First-principles data

At the HSEsol level, delafossite copper indium oxide shows a formation enthalpy of -1.26 eV/atom.